Calculated properties

Formula, Symmetry, System, experimental value, Functional, Remark, Result
SnGe₇, "Amm2, No. 38", "uniaxial [100] strain of +2%, laterally clamped", -, optB88-vdW, -, "density of states within about 0.2 eV of the Fermi level 0.062 states/eV per atom; energy relative to the unstrained cell 2.865 meV/atom; uniaxial stress, positive in tension 1.780 GPa"
Pb₃CdS₂Te₂, "P4/mmm, No. 123", -, -, revTPSS, doubtful, density of states within about 0.2 eV of the Fermi level 0.100 states/eV per atom
nickel, -, -, "ordered moment = 0.6 μB (fcc, for Ni, 0 K, neutron diffraction)", DFT-r2SCAN, -, density of states within about 0.2 eV of the Fermi level 1.285 states/eV per atom; mean Fermi velocity 3.425 10⁵ m/s; spin polarisation near the Fermi level -77.56 %; largest spin moment on one atom 0.720 μB
cubic lanthanum cobaltite, -, pressure: 2.5 GPa, -, DFT-PBEsol, -, density of states within about 0.2 eV of the Fermi level 0.829 states/eV per atom; spin polarisation near the Fermi level -80.24 %
Re₃WS₄Se₄, -, nanosheet, -, DFT-PBE, -, density of states within about 0.2 eV of the Fermi level 0.335 states/eV per atom
Hf₂VCN₂, "Immm, No. 71", (001)-plane biaxial strain: +1.2%, -, DFT-PBE, doubtful, "density of states within about 0.2 eV of the Fermi level 0.478 states/eV per atom; energy relative to the unstrained cell 5.421 meV/atom; mean in-plane stress, positive in tension 6.555 GPa"
LiIrAl₂, "Fm-3m, No. 225", -, -, DFT-PBEsol, -, density of states within about 0.2 eV of the Fermi level 0.388 states/eV per atom; mean Fermi velocity 7.792 10⁵ m/s
YSc₂InAs₄, "I4/mmm, No. 139", -, -, DFT (LDA), -, density of states within about 0.2 eV of the Fermi level 0.202 states/eV per atom
AlW₂Mo₃, "Pm, No. 6", "(100) in-plane biaxial strain of +2%, no out-of-plane cell relaxation", -, TPSS, -, density of states within about 0.2 eV of the Fermi level 0.568 states/eV per atom
MnCoPtNi, Imma, -2% biaxial strain in the (001) plane, -, WC, -, density of states within about 0.2 eV of the Fermi level 1.208 states/eV per atom; spin polarisation near the Fermi level 23.85 %; largest spin moment on one atom 2.808 μB
TaNb4C5, R-3m, +4.5% biaxial strain in the (0001) plane, -, DFT-PBEsol, "doubtful: the k-mesh, or the interpolation on it, may be too coarse", density of states within about 0.2 eV of the Fermi level 0.413 states/eV per atom
YCd₂Ge₂, "P-3m1, No. 164", at the lattice parameters of YAl₂Ge₂, -, DFT-r2SCAN, -, density of states within about 0.2 eV of the Fermi level 0.302 states/eV per atom
CoPbH₃, "Cmcm, No. 63", -, -, DFT-PBE, -, density of states within about 0.2 eV of the Fermi level 0.475 states/eV per atom
MnCoSb2As2, Pm, at 12 GPa, -, DFT-PBE, -, density of states within about 0.2 eV of the Fermi level 0.555 states/eV per atom; spin polarisation near the Fermi level -52.52 %; largest spin moment on one atom 0.798 μB
CaZn₂PAs, "P2/m, No. 10", -, -, DFT-PBEsol, -, density of states within about 0.2 eV of the Fermi level 0.252 states/eV per atom
ZnGeSi₂N₄, "I-4, No. 82", pressure: 3 GPa, -, DFT-PBEsol, -, density of states within about 0.2 eV of the Fermi level 0.091 states/eV per atom